{"compound": "product adduct in the gas-phase ligand-exchange reaction of GaF3 with Ga(CH3)3 to give Ga(CH3)F2 and Ga(CH3)2F", "system": "multiplicity = 1", "method": "ωB97X-D3(BJ)", "separation of the gallium and fluorine atoms between which the reaction forms a bond [angstrom]": 1.99, "MBO(Ga–F) for the bond formed during the reaction": 0.43}
{"compound": "reaction Al(hfac)(CH3)2* → Al(hfac)(CH3)* + CH3* on Al/Cu-terminated η2-CuAl(001) (axes b < c < a)", "system": "hfac: hexafluoroacetylacetonate", "method": "rev-vdW-DF2", "dTS(Al-C), breaking bond [angstrom]": 2.48, "ν‡ (magnitude of the imaginary frequency, fixed slab) [1/cm]": 100, "transition-state net Bader charge of the adsorbate [e]": -1.90, "ZPE correction to the forward barrier [eV]": -0.02}
{"compound": "an extra H atom in amorphous W64B20N16", "system": "in one cell, at the highest saddle of the easiest endless path, with nearby atoms W 1.79, W 1.81, W 1.83 Å away, without zero-point energy", "method": "RPBE on rescaled r²SCAN geometries", "remark": "not checked against measurements; for H in metallic glasses such barriers are mostly above the measured ones; a learned potential made the glass", "activation energy for permeation per atom relative to H2 gas [eV]": 0.91, "diffusion activation energy [eV]": 0.76}
{"compound": "transport of a substitutional Cl atom with an accompanying vacancy on the Ir sublattice along the Σ3 (112)[1-10] symmetric tilt grain boundary of CsCl-prototype IrAl", "method": "GGA-PBEsol", "remark": "not checked against measurements; a lower path may exist", "diffusion barrier along [1-10] [eV]": 4.97}
{"compound": "F⁻-induced cleavage of the Si-C bond of SiF3-CH2Cl in water (cluster model of an as-deposited or plasma-treated low-k film)", "system": "3 additional explicit water molecules, 1 M etchant, associative mechanism", "method": "ωB97M-V/SMD//B3LYP-D4", "remark": "this method missed its lab check; the change with temperature is unreliable", "activation free energy at 80 °C (largest rise from the reactants or any earlier minimum) [kJ/mol]": 116.2, "log10 of the reaction rate per bond in 1/s from the Eyring equation at 80 °C with 1 M etchant": -4.3}
{"compound": "lead sulfide(111) surface", "space_group": "Fm-3m", "system": "17.3 Å thick slab, stepped cut, 8.45 × 8.45 Å surface cell, γ = 60°", "method": "r2SCAN meta-GGA", "remark": "may depend on the slab's thickness; may be a surface state", "IP (minimum of 2 distinct values) [eV]": 4.51, "ionization potential, higher of its 2 distinct values [eV]": 4.97}
{"compound": "amorphous In-Zn-O with In:Zn = 2:1", "system": "O atom (bonded to 3 In; 3.84 Å from the defect) at interstitial H (charge -1; as a hydroxyl; nearest metals Zn at 2.4 Å, Zn at 2.5 Å, Zn at 2.5 Å, Zn at 2.6 Å and In at 3.0 Å)", "method": "r2SCAN meta-GGA", "remark": "not checked against measurements; a learned potential made the glass; it may ionize in a larger cell; metals trap two of the electrons, and in HSE06 such forms are almost never as stable as charge +1; without the cell's charged background, about 0.2 eV higher per unit of positive charge; with the core hole its sign may differ", "O 1s XPS binding energy shift (initial-state approximation) referenced to the mean of all O sites in the defect-free film [eV]": -0.18, "O 1s BE shift (initial state only, same atom, defective minus pristine) [eV]": 0.05}
{"compound": "Ir(hfac)(CO)2 adsorbed on Ir(211) precovered with 2.2 B per nm²", "system": "1.82 nm² cell, hfac: hexafluoroacetylacetonate", "method": "rev-vdW-DF2", "length of the longest C-C bond within the adsorbed species [angstrom]": 1.54, "largest C-F bond length inside the adsorbate [angstrom]": 1.35}
{"compound": "MgO", "space_group": "Fm-3m", "system": "Ni on Mg's site, charge +1, spin 1/2, about D4h symmetry, nucleus: O with 1 Ni at 1.95 Å and 5 Mg at 2.11 to 2.31 Å, 1.95 Å from the atom with the most spin, mean of 4 alike", "method": "DD-PBE0 on HSE06 geometries", "¹⁷O isotropic hyperfine coupling constant [MHz]": -7.10, "¹⁷O dipolar hyperfine coupling T (A∥ = a_iso + 2T) [MHz]": 4.83, "¹⁷O quadrupole coupling constant [MHz]": -5.64, "Voronoi atomic spin population ρ [electrons]": -0.040}
{"compound": "Cl-modified GaAs(110) (3.0 Cl nm⁻² added to the bare surface)", "system": "recoil ejection of GaCl from the surface, collective outward surface-normal recoil of 5.882 eV on GaCl with its co-shared ligands, 3 Ga-As and 1 Cl-Ga substrate bonds, Ga 1.91 Å below the highest atom, 1.35 nm² cell, 0 K, one trajectory", "method": "r²SCAN molecular dynamics", "GaCl center-of-mass kinetic energy along the surface normal at 16.54 fs [eV]": 4.85, "GaCl center-of-mass kinetic energy along the surface normal at 35.43 fs [eV]": 3.24, "GaCl center-of-mass kinetic energy along the surface normal at 59.98 fs [eV]": 1.99, "GaCl center-of-mass kinetic energy along the surface normal at 88.41 fs [eV]": 1.23, "GaCl center-of-mass kinetic energy along the surface normal at 125.55 fs [eV]": 0.73, "GaCl center-of-mass kinetic energy along the surface normal at 172.67 fs [eV]": 0.45}
{"compound": "a-In–Ga–Zn–O with cation ratio In:Ga:Zn = 3:2:1", "system": "In atom (bonded to 6 O at 2.10 to 2.38 Å), no defects, quench #5", "method": "r²SCAN with semicore states", "remark": "such values missed their lab check, which had only other elements; a learned potential made the glass", "QCC C_Q for In-115 [MHz]": 308}
{"compound": "cyclo[CH(SiCl3)CHCHCHCH](ads) → cyclo[CH(SiCl2)CHCHCHCH](ads) + Cl(ads) on Si-terminated HfSi(210) (axis convention b < c < a)", "method": "harmonic transition-state theory on optB88-vdW//rev-vdW-DF2", "remark": "the same calculation in rev-vdW-DF2 missed its lab check on barriers", "base-10 logarithm of the forward reaction rate constant in s⁻¹ at 200 °C": 7.4, "base-10 logarithm of the forward reaction rate constant in s⁻¹ at 300 °C": 8.1, "base-10 logarithm of the forward reaction rate constant in s⁻¹ at 400 °C": 8.6, "log10(k_rev/s⁻¹) at 300 °C, per site at unit coverages": -10.4, "log10 of the reactive uptake coefficient per gas-surface collision at T = 300 °C": 0.0}
{"compound": "amorphous In-Ga oxide (In:Ga = 3:1)", "system": "O atom (bonded to 2 In and 1 Ga; 3.50 Å from the defect) at interstitial H (charge -1; as a hydroxyl; nearest metals In at 2.6 Å, In at 2.6 Å, In at 3.0 Å, In at 3.0 Å and Ga at 3.2 Å)", "method": "HSE06 on r²SCAN geometries", "remark": "such values missed their lab check; a learned potential made the glass; it may ionize in a larger cell; metals trap two of the electrons, and in HSE06 such forms are almost never as stable as charge +1; includes a lasting rearrangement of the glass", "¹⁷O NMR quadrupolar coupling parameter C_Q [MHz]": 4.34}
{"compound": "interstitial B at the coincidence interface of Si-terminated CoSi2(111) with two sheets of graphene", "system": "1 solute per 1.10 nm², 3:7 surface-cell coincidence, twist 10.9°, graphene strain 0.1% and 0.1%", "method": "r²SCAN+rVV10", "remark": "not checked against measurements; an idealized interface, with no sites tried inside the graphene; it's nearly two separate defects in one place", "segregation energy from its most stable form, which pushes one Co off its site into an interstice, in bulk CoSi2 (negative if bound) (most stable site) [eV]": -0.67}
{"compound": "a-In–Ga–Zn–O with cation ratio In:Ga:Zn = 2:1:1", "system": "O atom (bonded to 3 In and 1 Zn; 2.67 Å from the defect) at interstitial H (charge +1; as a hydroxyl; nearest metals Ga at 2.3 Å, In at 2.6 Å, In at 2.8 Å, Ga at 3.1 Å and In at 3.2 Å)", "method": "r2SCAN meta-GGA", "remark": "such values missed their lab check; a learned potential made the glass; includes a lasting rearrangement of the glass", "¹⁷O NMR quadrupolar coupling parameter C_Q [MHz]": -1.93, "asymmetry ηQ of the quadrupole coupling tensor": 0.36}
{"compound": "amorphous SiO_x network with stoichiometry x = 1.75 (represented by Si40O70)", "system": "reaction Si-Si + HBr → Si-Br + H-Si of one molecule with one Si-Si bond, attack on Si bonded to 3 O and 1 Si at one representative 2.32 Å bond, displacing Si bonded to 2 O and 2 Si at 106°, 106° and 117° to the breaking bond", "method": "r²SCAN on r²SCAN+rVV10 geometries", "remark": "barely checked against measurements; the glass is a bond-switching model; other bonds change too; probably about 0.2 eV too low, to judge by coupled cluster on molecules", "TS energy (relative to the isolated molecule and bare glass) [eV]": 3.16, "ETS − E(lowest state of the molecule beside the bond) [eV]": 1.06}
{"compound": "corundum (alumina)", "system": "W interstitial (W_i), N↑ − N↓ equivalent to 1 μB at q = +5 and 0 μB at q = +4", "method": "HSE06 hybrid DFT", "remark": "one charge is never the lowest (negative U); the same atoms are lower as another defect; it has rearranged away from the named sites; a lower electronic state was found; an unsure charge correction; one vibration describes it poorly; such barriers missed their lab check, and real ones can be far lower", "Marcus barrier for conduction-band electron capture by the +5 charge state [eV]": 1.77, "classical hole-capture energy barrier from the crossing of the configuration-coordinate curves, initial charge +4 [eV]": 0.21, "non-radiative hole-capture barrier by Marcus theory, starting from charge state +4 [eV]": 0.12}
{"compound": "Hf0.5Zr0.5O2/SiO2/Si(001)", "system": "O atom (bonded to 1 Hf at 2.01 Å and 2 Zr at 2.18 to 2.20 Å; 2.7 Å from the defect's centre; 1.9 Å into the amorphous Hf0.5Zr0.5O2 from the SiO2/Hf0.5Zr0.5O2 interface nearest the channel's lower face) at an O vacancy (charge 0; 2.8 Å into the amorphous Hf0.5Zr0.5O2 from the SiO2/Hf0.5Zr0.5O2 interface nearest the channel's lower face) in a stack", "method": "PBEsol ΔSCF on HSE06 geometries", "remark": "atoms' shifts narrowly missed their lab check; one small model of the interface; a final state kept from drawing electrons into an empty level; includes this model's interface dipole", "O 1s XPS chemical shift from the mean line inside the amorphous SiO2 on the top face of the channel in the defect-free stack [eV]": -1.78, "initial-state effect on the O 1s core-level shift relative to the mean O 1s line of pristine amorphous SiO2 on the channel's upper face [eV]": -0.27, "final-state ΔEB of O 1s relative to the mean line in amorphous SiO2 on the channel's upper surface without the defect [eV]": -1.51}
{"compound": "monoclinic hafnium oxide", "space_group": "P2_1/c", "system": "La-for-Hf substitution complexed with a W-for-Hf substitution (La_Hf–W_Hf), spin-1/2 center with charge 0 and roughly C1 symmetry", "method": "DD-PBE0 on HSE06 geometries", "sum of Hf atomic spin populations [electrons]": 0.03, "sum of La atomic spin populations [electrons]": 0.00, "sum of O atomic spin populations [electrons]": 0.23, "sum of W atomic spin populations [electrons]": 0.74}
{"compound": "Re", "space_group": "P63/mmc", "system": "Ge on Re's site", "method": "r2SCAN meta-GGA", "Bader charge on Ge [e]": -0.13, "magnetic moment on the Ge atom [Bohr magnetons]": 0, "Ω_rel [Å^3]": -0.1, "nearest Ge–Re separation [angstrom]": 2.76}
{"compound": "clean GaP(110) surface", "system": "reaction Ga(C2H5)3(g) → Ga(C2H5)2* + C2H5* (dissociative adsorption; Ga(C2H5)2 goes to the P atom and C2H5 to the Ga atom) at two bonded surface atoms (bare Ga and bare P), 1.25 nm² surface cell", "method": "r²SCAN+rVV10", "remark": "its k-points omit Γ, so the gap may be too wide", "highest occupied level of the slab relative to the vacuum level before the reaction [eV]": -5.79, "slab LUMO energy relative to vacuum before the reaction step [eV]": -3.92}
{"compound": "a-In–Ga–Zn–O with cation ratio In:Ga:Zn = 2:1:2", "system": "O atom (bonded to 1 In, 1 Ga and 1 Zn at 1.80 to 2.20 Å), no defects, quench #7", "method": "r²SCAN with semicore states", "remark": "such values missed their lab check; a learned potential made the glass; the sign means little, as η is near 1", "¹⁷O NMR quadrupolar coupling parameter C_Q [MHz]": 3.64}
{"compound": "a-In–Ga–Zn–O with cation ratio In:Ga:Zn = 2:3:1", "system": "H atom (neighbours Zn at 1.64 Å (which has 3 O), Zn at 1.66 Å (3 O); nearest O at 2.48 and 2.77 Å) at an O vacancy holding one H (charge -1; as H on metal; the missing O was bonded to 1 In, 1 Ga and 2 Zn; nearest metals Zn at 1.8 Å, Zn at 1.9 Å, Ga at 2.1 Å, In at 2.4 Å and In at 3.4 Å)", "method": "HSE06 on r²SCAN geometries", "remark": "such values missed their lab check, which had only other elements; a learned potential made the glass; metals trap two of the electrons, and in HSE06 such forms are almost never as stable as charge +1; the sign means little, as η is near 1", "NQCC C_Q for ²H [MHz]": -0.045, "asymmetry ηQ of the quadrupole coupling tensor": 0.90}
{"compound": "surface reaction MoCl4_ads → MoCl3_ads + Cl_ads on tetragonal MoSi2(110) terminated by both Mo and Si atoms", "method": "r²SCAN+rVV10//rev-vdW-DF2", "remark": "the same calculation in rev-vdW-DF2 missed its lab check", "ETS − EIS, with the adsorbed reactant as initial state [eV]": 0.59, "TS energy vs. gas-phase reactant [eV]": -4.49}